hybrid DFT (HSE06) gives NiTiSc [P$\bar{6}$2m] a density of states within about 0.2 eV of the Fermi level of 0.441 states/eV per atom.
rev-vdW-DF2 predicts that a 2D sheet of Hf$_{3}$S$_{2}$SeTe$_{3}$ [R3] (layer count 1) has a density of states within about 0.2 eV of the Fermi level of 0.215 states/eV per atom.
MS-PBEl gives Al$_{2}$Zn$_{2}$Ca [I4/mmm] a density of states within about 0.2 eV of the Fermi level of 0.337 states/eV per atom.
hybrid DFT (HSE06) gives a slab model of the (110) surface of GaZnMg$_{4}$ (approx. thickness 12 Å, Al instead of the outermost Ga) a density of states within about 0.2 eV of the Fermi level of 0.381 states/eV per atom.
DFT-PBEsol gives the Rh$_{3}$Mn$_{2}$Ge(11$\bar{2}$0) surface [P$\bar{3}$m1] (film thickness 6.4 Å) a density of states within about 0.2 eV of the Fermi level of 0.898 states/eV per atom, a spin polarisation near the Fermi level of 23.49 % and a largest spin moment on one atom of 3.895 μB.
DFT-PBEsol gives the TiHfN$_{2}$(10$\bar{1}$0) surface [P$\bar{3}$m1] (film thickness 8.9 Å) a density of states within about 0.2 eV of the Fermi level of 0.405 states/eV per atom.
DFT (LDA) gives a slab model of the (110) surface of Pd$_{2}$Pt$_{3}$ (~8 Å slab cut parallel to {100} of the cubic parent structure, with Ni occupying the outermost Pd sites) a density of states within about 0.2 eV of the Fermi level of 1.942 states/eV per atom, a spin polarisation near the Fermi level of -19.00 % and a largest spin moment on one atom of 0.752 μB.
DFT (r2SCAN) predicts that the CoRhMnSi(110) surface [F$\bar{4}$3m] (film thickness 4.1 Å) has a density of states within about 0.2 eV of the Fermi level of 0.573 states/eV per atom, a spin polarisation near the Fermi level of -12.80 % and a largest spin moment on one atom of 3.939 μB.